the reaction CCHCCHCHCC* → CCHCHCCHC* + C* on Ru(0001) by harmonic transition-state theory on RPBE//rev-vdW-DF2 -> log10 of the forward rate constant in s⁻¹ (200 °C) 0.9, log10 of the forward rate constant in s⁻¹ (300 °C) 3.0, log10 of the forward rate constant in s⁻¹ (400 °C) 4.5, log10 of the backward rate constant in s⁻¹ (300 °C, per site at unit coverages) -2.8
the reaction SiClF3* → SiF3* + Cl* on Si-terminated hexagonal MoSi2(10-11) by harmonic transition-state theory on rev-vdW-DF2 (remark: this method missed its lab check on barriers) -> log10 of the forward rate constant in s⁻¹ (200 °C) 4.6, log10 of the forward rate constant in s⁻¹ (300 °C) 5.9, log10 of the forward rate constant in s⁻¹ (400 °C) 6.8, log10 of the backward rate constant in s⁻¹ (300 °C, per site at unit coverages) -0.7, log10 of the reaction probability per collision from the gas (300 °C) -7.6
CH3N(CH3)CHCN(CH3)CH3* → CH3N(CH2)CHCN(CH3)CH3* + H* on Co(0001) by harmonic transition-state theory on RPBE//rev-vdW-DF2 -> log10 of the forward rate constant in s⁻¹ (200 °C) 3.1, log10 of the forward rate constant in s⁻¹ (300 °C) 4.9, log10 of the forward rate constant in s⁻¹ (400 °C) 6.1, log10 of the backward rate constant in s⁻¹ (300 °C, per site at unit coverages) 4.6
RhCl(CO)2(ads) → Rh(CO)2(ads) + Cl(ads) on Rh(111) at a CO precoverage of 7.9 nm⁻², 1.01 nm² cell by harmonic transition-state theory on r²SCAN+rVV10//rev-vdW-DF2 (remark: the same calculation in rev-vdW-DF2 missed its lab check on clean surfaces' barriers; an adsorbed state may be short-lived; the barrier may be too high, as the path starts above the reactants' lowest state; the layer rearranges into a higher form than its reference, and a lower one may exist; the slab's lower magnetic state isn't used; may be too fast, as any rise to the separated fragments isn't counted) -> log10 of the forward rate constant in s⁻¹ (200 °C) 7.4, log10 of the forward rate constant in s⁻¹ (300 °C) 8.5, log10 of the forward rate constant in s⁻¹ (400 °C) 9.2